Within r2SCAN meta-GGA, Ca2SrP2O8 [R-3m] (+3.6% uniaxial strain along [0001]) is found to have an electron band mass of 1.59 m_0.